r²SCAN gives barium zinc oxide [P3_121] (-3.6% uniaxial deformation along [0001]) a lowest zone-center optical phonon frequency (negative if imaginary) of 80.22 cm⁻¹, an average electronic part of the relative permittivity of 3.876, a static refractive index n(0) averaged over directions of 1.969 and an optical anisotropy Δn (ne − no) of 0.004.
r²SCAN predicts that the La-Zn-Ga-Al compound LaZn2GaAl [Imm2] has a lowest zone-center optical phonon frequency (negative if imaginary) of 86.01 cm⁻¹.
BLYP gives the Sr-Mg-La compound SrMgLa2 [Fm-3m] a lowest zone-center optical phonon frequency (negative if imaginary) of 81.37 cm⁻¹.
GGA-PBEsol predicts that GaAl4AsSb4 [R3m] ((0001)-plane biaxial strain: -3%) has a lowest zone-center optical phonon frequency (negative if imaginary) of 34.48 cm⁻¹.